DFT results

compound; space group; theory; remark; lowest ω_opt(Γ) (< 0 if imaginary) [1/cm]
La2RhAs2; No. 194; PET-MAD-S 1.6 (machine-learned potential); -; 42.10
W2MoN3; P-6m2; GGA-PBEsol; -; 86.25
MnRhP; No. 62; GGA-PBEsol; -; 102.3
ScVO3; No. 148; CHGNet 0.3.0 (machine-learned potential); -; 139.3
V3Rh2; No. 139; PET-MAD-S 1.6 (machine-learned potential); -; 100.8
TaIrRh; No. 194; PET-OMAD-S (machine-learned potential); -; 97.92
NaTaN2; No. 122; GGA-PBEsol; -; 132.7
TiMoAl4; No. 74; MACE-MPA-0 (machine-learned potential); -; 90.36
Y2PdGa; P4/mmm; PET-OMat-S (machine-learned potential); -; 84.98
ScRu4Sn6; No. 121; PET-OMAD-S (machine-learned potential); -; 45.50
TiMnO4; No. 13; GGA-PBEsol; not the ground state; 152.3
Au5Ag2In3; C2/c; MACE-MPA-0 (machine-learned potential); -; 18.10
ZrW4Mo5; No. 123; PET-MAD-S 1.6 (machine-learned potential); -; 46.97
NbMo; No. 129; PET-OMAD-S (machine-learned potential); -; 135.0
HfVGa; No. 129; PET-MAD-S 1.6 (machine-learned potential); -; 88.00
BeCdSe2; No. 26; SevenNet-l3i5 (machine-learned potential); -; 39.79